AgCl$_6$K$_2$V (#164), neutral $\mathrm{Ag_{K}}$ defect, 30-atom cell, from the pure elements
functional: DFT-LDA
remark: doubtful: it includes the strain energy of another functional's geometry
E$_f$: 3.87 eV

Cl$_6$Na$_2$SnSr (#146), neutral $\mathrm{V_{Cl}}$ defect (site 1 of 2), 30-atom cell, from the pure elements
functional: DFT (r2SCAN)
E$_f$: 3.82 eV

Fe$_3$GaSi$_2$ (#191), neutral $\mathrm{Ga_{Si}}$ defect, 36-atom cell, from the pure elements
functional: MACE-MPA-0 (machine-learned potential)
E$_f$: 0.45 eV

ordered Hf$_{0.5}$Ti$_{0.5}$CoCuAl (#115), neutral $\mathrm{V_{Al}}$ defect (8-fold site), 32-atom cell, from the pure elements
functional: PET-OMAD-S (machine-learned potential)
E$_f$: 3.35 eV

NpS (Fm-3m), neutral Np vacancy, 32-atom cell, S-rich
functional: DFT (PBEsol)
E$_f$: -1.22 eV

BiSb$_2$Sc$_4$ (#122), neutral $\mathrm{V_{Sc}}$ defect, 28-atom cell, from the pure elements
functional: hybrid DFT (HSE06)
remark: doubtful: it includes the strain energy of another functional's geometry
E$_f$: 0.89 eV

N$_4$YZr$_3$ (#221), neutral $\mathrm{C_{i}}$ defect, 32-atom cell, from the pure elements
functional: DFT (r2SCAN)
remark: doubtful
E$_f$: 3.94 eV

ordered In$_{0.5}$Ga$_{0.5}$As$_{0.5}$Sb$_{0.5}$ (#25), neutral $\mathrm{As_{Ga}}$ defect (site 1 of 3), 24-atom cell, from the pure elements
functional: DFT-LDA
remark: doubtful: it includes the strain energy of another functional's geometry
E$_f$: 1.43 eV

Ba$_2$CuO$_4$Zn (#123), neutral $\mathrm{V_{O}}$ defect (5-fold site), 32-atom cell, from the pure elements
functional: hybrid DFT (HSE06)
remark: doubtful: it includes the strain energy of another functional's geometry
E$_f$: 3.30 eV

Co$_3$GaMg$_2$ (#166), neutral $\mathrm{Ga_{Co}}$ defect, 24-atom cell, from the pure elements
functional: DFT (PBEsol)
E$_f$: -0.58 eV

C$_2$Co$_6$GaMg (#225), neutral $\mathrm{V_{Ga}}$ defect, 40-atom cell, from the pure elements
functional: r2SCAN+rVV10
E$_f$: 3.03 eV

NNbTa (#164), neutral $\mathrm{Nb_{i}}$ defect, 24-atom cell, from the pure elements
functional: DFT (r2SCAN)
E$_f$: 9.13 eV

ZnInF5 (C2/c), neutral In vacancy, 28-atom cell, from the pure elements
functional: SevenNet-0 (machine-learned potential)
E$_f$: 11.50 eV

C$_7$GeSi$_8$ (#25), neutral $\mathrm{V_{Si}}$ defect (site 3 of 6), 64-atom cell, from the pure elements
functional: r2SCAN+SOC
E$_f$: 5.55 eV

Ca$_4$HfN$_8$Nb$_3$ (#166), neutral $\mathrm{Nb_{Ca}}$ defect (site 1 of 2), 32-atom cell, from the pure elements
functional: DFT (PBEsol)
E$_f$: 0.95 eV

Cu$_2$Hf$_3$Zn$_3$ (#189), neutral $\mathrm{V_{Cu}}$ defect, 24-atom cell, from the pure elements
functional: r2SCAN+SOC
remark: doubtful: it includes the strain energy of another functional's geometry
E$_f$: 0.99 eV

ScAgTe2 (P-421m), neutral Ag vacancy, 32-atom cell, from the pure elements
functional: r2SCAN-L
remark: doubtful: it includes the strain energy of another functional's geometry
E$_f$: 0.42 eV

Pb2CdSeTe2 (P-3m1), neutral Te-on-Pb antisite, 24-atom cell, from the pure elements
functional: MACE-MPA-0 (machine-learned potential)
E$_f$: 1.37 eV

Hf2TaNbC4 (R-3m), neutral Hf vacancy, 32-atom cell, from the pure elements
functional: DFT (PBEsol)
E$_f$: 6.92 eV

MnS$_6$TiZr$_2$ (#146), neutral $\mathrm{Mn_{Zr}}$ defect (site 1 of 2), 30-atom cell, from the pure elements
functional: DFT (r2SCAN)
remark: doubtful: it includes the strain energy of another functional's geometry
E$_f$: 1.88 eV

ordered Mg$_{1.5}$Cd$_{0.5}$SnO$_4$ (#44), neutral $\mathrm{Cd_{Mg}}$ defect (6-fold site), 28-atom cell, from the pure elements
functional: PBEsol+D3
remark: doubtful: it includes the strain energy of another functional's geometry
E$_f$: 3.94 eV

Hf2GaC (R-3m), neutral Ga vacancy, 28-atom cell, from the pure elements
functional: hybrid DFT (HSE06)
remark: doubtful: it includes the strain energy of another functional's geometry
E$_f$: 2.41 eV

AlHf$_2$Si$_2$ (#71), neutral $\mathrm{V_{Al}}$ defect, 30-atom cell, from the pure elements
functional: optB88-vdW
remark: doubtful: it includes the strain energy of another functional's geometry
E$_f$: 0.29 eV

Al$_9$Cu$_2$Ni$_2$Pt$_2$ (#156), neutral $\mathrm{Ni_{i}}$ defect, 45-atom cell, from the pure elements
functional: SevenNet-0 (machine-learned potential)
E$_f$: -0.73 eV

Cs$_2$MnSe$_2$ (#72), neutral $\mathrm{F_{i}}$ defect, 30-atom cell, from the pure elements
functional: DFT-LDA
remark: not the ground state; doubtful: it includes the strain energy of another functional's geometry
E$_f$: -3.23 eV

Nb5Pd2 (I4/mmm), neutral H interstitial, 35-atom cell, Nb-rich
functional: hybrid DFT (HSE06)
remark: doubtful: it includes the strain energy of another functional's geometry
E$_f$: -0.53 eV

Ge$_3$Si$_{11}$ (#8), neutral $\mathrm{V_{Si}}$ defect (site 3 of 11), 28-atom cell, Si-rich
functional: DFT (PBEsol)
E$_f$: 2.92 eV

Hf2ZrSnSe8 (P2/m), neutral Se vacancy (site 4 of 4), 24-atom cell, from the pure elements
functional: MACE-MPA-0 (machine-learned potential)
remark: doubtful: it includes the strain energy of another functional's geometry
E$_f$: 2.95 eV

Ag$_3$Pd (#59), neutral $\mathrm{Ag_{Pd}}$ defect, 32-atom cell, Pd-rich
functional: PET-OMat-S (machine-learned potential)
E$_f$: 0.27 eV

Al$_{12}$Mo (#204), neutral $\mathrm{Al_{i}}$ defect, 52-atom cell, Mo-rich
functional: AM05
remark: doubtful: it includes the strain energy of another functional's geometry
E$_f$: 2.12 eV

Al$_3$In$_3$PSb$_5$ (#156), neutral $\mathrm{In_{Al}}$ defect (site 3 of 3), 36-atom cell, from the pure elements
functional: DFT (r2SCAN)
E$_f$: 0.04 eV

RuAg2Zn5 (Fmmm), neutral Ag vacancy, 32-atom cell, from the pure elements
functional: r2SCAN+SOC
remark: doubtful: it includes the strain energy of another functional's geometry
E$_f$: 0.45 eV